Simulation summary

Ge (Fd-3m) with O on 3.12% of the Ge sites (1.4×10²¹ cm⁻³), periodic array of neutral dopants, at the undoped r2SCAN lattice, site symmetry mm2, no spin-orbit coupling, conduction band edge taken at L by r2SCAN meta-GGA (remark: not checked against measurements; the host is distorted throughout the cell; another form is close in energy, and other methods may prefer it; its carriers are neither clearly free nor bound) => shift of the conduction band edge on doping (aligned at the host's cores) 0.108 eV, spectral weight kept by the conduction band edge 73 %, share of the conduction band edge on O 1.1 %